1. HfWO4 in Cmmm: r2SCAN length of lattice vector a 6.767 Å, cell parameter along the b axis 6.928 Å, lattice constant c 3.058 Å, theoretical density 9.876 g/cm^3, ⟨dNN⟩ 2.027 Å, minimum distance from W to its nearest neighbors 1.998 Å